Computed values

Q: What does transition-state theory on PBEsol with r2SCAN+rVV10's prefactor give for a single Ni adatom at a close-packed step of W(110) (remark: the same calculation in r2SCAN+rVV10 missed its lab check on barriers)?
A: The rate constant k(25 °C) per path for terrace hops is 1800 s⁻¹, the rate constant k(100 °C) per path for terrace hops is 110000 s⁻¹, the rate constant k(250 °C) per path for terrace hops is 1.2e+07 s⁻¹ and the rate constant k(400 °C) per path for terrace hops is 1.7e+08 s⁻¹.

Q: What does rev-vdW-DF2//r2SCAN+rVV10 give for the Si(111) surface with every top-layer Si capped by one OH, after 7.8 OH per nm² are exchanged for F (1.15 nm^2 surface supercell) (remark: r2SCAN+rVV10 missed its lab check on level shifts)?
A: The ΔE_vac vs. the unmodified surface (referenced to the potential deep in the slab) is 2.19 eV.

Task: estimate the optB88-vdW//rev-vdW-DF2 result for CHNH* → CH* + NH* on Al-terminated Ni2Al3(10-11) (remark: the same calculation in rev-vdW-DF2 missed its lab check).
Answer: forward activation barrier from the adsorbed reactant 1.33 eV

Q: What does PBEsol ΔSCF on r2SCAN+rVV10 geometries give for a surface Ru atom (bonded to 6 Al and 4 Ru, and to C of the adsorbate; 0.1 Å above the adsorbate-free surface's top heavy atom; one of 4 alike) beside intact adsorbed MgCp2 on pristine RuAl(110) (θ = 1.00 nm⁻²) (remark: its lab check passed, but had no case like this; partly dissociated, with a bond stretched by over 18%; its calibration, in a metal, may not carry over; at best metastable, as a reacted form is lower)?
A: The Ru 3d5/2 BE (vs. EF, one-point calibration to experiment) is 278.66 eV.